## rhombohedral Ti2S3 (R3m, no. 160)
vdW-DF3-opt2 results
remark: the magnetic order is undecided
magnetization M: 0.26 Bohr magnetons per atom